First-principles data

tetragonal ordered KTa₀.₅Nb₀.₅O₃ (P4/mmm, No. 123), -1.2% [001] uniaxial strain
functional: GGA-PBE
mean transverse strain ε_trans: 0.193 %

hexagonal LuGaO₃ (P6₃/mmc, No. 194), -3.6% [1-100] uniaxial strain
functional: GGA-PBEsol
mean transverse strain ε_trans: 1.252 %